Computed values

1. amorphous Ga-Zn oxide (Ga:Zn = 1:1), O atom (bonded to 3 Ga; to 2 Ga and 1 Zn without the defect; 1.54 Å from the defect) at an O vacancy (charge +2; the missing O was bonded to 2 Ga and 1 Zn; nearest metals Ga at 1.7 Å, Ga at 2.0 Å, Zn at 2.3 Å, Ga at 2.6 Å and Ga at 2.7 Å): r²SCAN (remark: not checked against measurements; a learned potential made the glass; without the cell's charged background, about 0.2 eV higher per unit of positive charge; with the core hole its sign may differ) O 1s XPS binding energy shift (initial-state approximation) referenced to the mean of all O sites in the defect-free film 0.63 eV, O 1s binding energy shift without final-state effects, relative to the same atom in the absence of the defect 0.70 eV
2. amorphous Ga-Zn oxide (Ga:Zn = 1:5), O atom (bonded to 4 Zn; 3.20 Å from the defect) at an O vacancy holding two H (charge +2; as one H on metal and a hydroxyl; the missing O was bonded to 4 Zn; nearest metals Zn at 1.9 Å, Zn at 1.9 Å, Zn at 2.3 Å, Zn at 2.9 Å and Zn at 3.1 Å): r²SCAN (remark: not checked against measurements; a learned potential made the glass; without the cell's charged background, about 0.2 eV higher per unit of positive charge; with the core hole its sign may differ) O 1s XPS binding energy shift (initial-state approximation) referenced to the mean of all O sites in the defect-free film 0.01 eV, O 1s binding energy shift without final-state effects, relative to the same atom in the absence of the defect 0.00 eV
3. amorphous InZnO_x (In/Zn = 5/1), O atom (bonded to 2 In and 2 Zn; 3.35 Å from the defect) at an O vacancy (charge +2; the missing O was bonded to 2 In and 2 Zn; nearest metals Zn at 2.3 Å, In at 2.4 Å, In at 2.4 Å, Zn at 2.7 Å and In at 3.8 Å): r²SCAN (remark: not checked against measurements; a learned potential made the glass; without the cell's charged background, about 0.2 eV higher per unit of positive charge; with the core hole its sign may differ) O 1s XPS binding energy shift (initial-state approximation) referenced to the mean of all O sites in the defect-free film 1.01 eV, O 1s binding energy shift without final-state effects, relative to the same atom in the absence of the defect 0.42 eV
4. amorphous GaZnO_x (Ga/Zn = 5/1), O atom (bonded to 2 Ga and 1 Zn; 3.84 Å from the defect) at an O vacancy holding two H (charge +2; as one H on metal and a hydroxyl; the missing O was bonded to 3 Ga; nearest metals Ga at 1.8 Å, Ga at 2.0 Å, Ga at 2.2 Å, Ga at 3.1 Å and Zn at 3.6 Å): r²SCAN (remark: not checked against measurements; a learned potential made the glass; without the cell's charged background, about 0.2 eV higher per unit of positive charge; with the core hole its sign may differ) O 1s XPS binding energy shift (initial-state approximation) referenced to the mean of all O sites in the defect-free film 0.27 eV, O 1s binding energy shift without final-state effects, relative to the same atom in the absence of the defect 0.31 eV
5. amorphous InGaO_x (In/Ga = 1/2), O atom (bonded to 2 In and 1 Ga; 2.78 Å from the defect) at interstitial H (charge +1; as a hydroxyl; nearest metals Ga at 2.4 Å, In at 2.8 Å, Ga at 2.8 Å, In at 3.0 Å and Ga at 3.1 Å): r²SCAN (remark: not checked against measurements; a learned potential made the glass; without the cell's charged background, about 0.2 eV higher per unit of positive charge; with the core hole its sign may differ) O 1s XPS binding energy shift (initial-state approximation) referenced to the mean of all O sites in the defect-free film -0.33 eV, O 1s binding energy shift without final-state effects, relative to the same atom in the absence of the defect 0.28 eV
6. amorphous GaZnO_x (Ga/Zn = 1/2), O atom (bonded to 4 Zn; 2.82 Å from the defect) at an O vacancy holding one H (charge +1; as H on metal; the missing O was bonded to 1 Ga and 3 Zn; nearest metals Ga at 1.8 Å, Zn at 2.0 Å, Zn at 2.3 Å, Zn at 3.1 Å and Ga at 3.4 Å): r²SCAN (remark: not checked against measurements; a learned potential made the glass; includes a lasting rearrangement of the glass; without the cell's charged background, about 0.2 eV higher per unit of positive charge; with the core hole its sign may differ) O 1s XPS binding energy shift (initial-state approximation) referenced to the mean of all O sites in the defect-free film 0.04 eV, O 1s binding energy shift without final-state effects, relative to the same atom in the absence of the defect 0.19 eV